First-principles data

A Ga atom (neighbours O at 1.82, 1.84 and 1.87 Å; H at 1.59 Å; nearest metal In at 2.87 Å; 1.59 Å from the defect) at an O vacancy holding one H (charge -1; as H on metal; the missing O was bonded to 1 In, 2 Ga and 1 Zn; nearest metals Ga at 1.8 Å, Ga at 2.1 Å, In at 2.3 Å, Zn at 2.4 Å and In at 3.7 Å) in InGaZnO4 (amorphous) was studied in DFT-r2SCAN (remark: such values missed their lab check; a learned potential made the glass; metals trap two of the electrons, and in HSE06 such forms are almost never as stable as charge +1), where its ⁷¹Ga quadrupolar coupling constant C_Q equals 16.5 MHz and its EFG asymmetry parameter η equals 0.58.